Calculated properties

## TiAl3 in I4/mmm, Pt on Ti's site, rich limits set by the pure elements or spontaneous vacancies, ignoring other compounds
PBEsol on r2SCAN geometries results
remark: not checked against measurements
E_sol(Pt), Ti-rich, μ_Pt = E_bulk(Pt): 0.15 eV
E_sol(Pt), Al-rich, μ_Pt = E_bulk(Pt): -1.47 eV